DFT results

r2SCAN+rVV10 predicts that rhombohedral InP2S6 in R3 (at a temperature of 300 K) (remark: metallic, and in good metals electrons carry most of the heat; the lattice part leaves out scattering by electrons, so may be too high) has a lattice thermal conductivity within one 100 nm grain (a) of 2.1 W/(m K), a lattice thermal conductivity within one 100 nm grain (b) of 2.1 W/(m K) and a lattice thermal conductivity within one 100 nm grain (c) of 0.59 W/(m K). r²SCAN predicts that tetragonal Ba2Zn2SbAsF2 in P4mm (at a temperature of 300 K) (remark: These force constants put the top of the spectrum at 286 cm⁻¹, where frozen waves give 309, so the fit is doubtful) has a lattice thermal conductivity within one 100 nm grain (a) of 2.6 W/(m K), a lattice thermal conductivity within one 100 nm grain (b) of 2.6 W/(m K) and a lattice thermal conductivity within one 100 nm grain (c) of 1.4 W/(m K). r²SCAN predicts that orthorhombic BiScO4 in Cmmm (at a temperature of 600 K) has a lattice thermal conductivity within one 100 nm grain (a) of 5.9 W/(m K), a lattice thermal conductivity within one 100 nm grain (b) of 5.0 W/(m K) and a lattice thermal conductivity within one 100 nm grain (c) of 11 W/(m K). r2SCAN+rVV10 predicts that Ba4As2S in I-42d (at 600 K) has a lattice thermal conductivity within one 100 nm grain (a) of 0.54 W/(m K), a lattice thermal conductivity within one 100 nm grain (b) of 0.54 W/(m K) and a lattice thermal conductivity within one 100 nm grain (c) of 0.57 W/(m K). r2SCAN+rVV10 gives tetragonal CuGaSnSe4 in I-4 (at a temperature of 600 K) a lattice thermal conductivity within one 100 nm grain (a) of 1.6 W/(m K), a lattice thermal conductivity within one 100 nm grain (b) of 1.6 W/(m K) and a lattice thermal conductivity within one 100 nm grain (c) of 1.8 W/(m K). r²SCAN gives rhombohedral Ba6Lu2W3O18 in R-3m (at a temperature of 300 K) a lattice thermal conductivity within one 100 nm grain (a) of 2.4 W/(m K), a lattice thermal conductivity within one 100 nm grain (b) of 2.4 W/(m K) and a lattice thermal conductivity within one 100 nm grain (c) of 1.5 W/(m K). r²SCAN predicts that orthorhombic Sr2GdO4 in Pbam (at a temperature of 300 K) has a lattice thermal conductivity within one 100 nm grain (a) of 3.1 W/(m K), a lattice thermal conductivity within one 100 nm grain (b) of 3.0 W/(m K) and a lattice thermal conductivity within one 100 nm grain (c) of 5.1 W/(m K). r²SCAN predicts that BaCu4TiO(PO4)4 in P4212 (at 600 K) has a lattice thermal conductivity within one 100 nm grain (a) of 1.9 W/(m K), a lattice thermal conductivity within one 100 nm grain (b) of 1.9 W/(m K) and a lattice thermal conductivity within one 100 nm grain (c) of 1.1 W/(m K).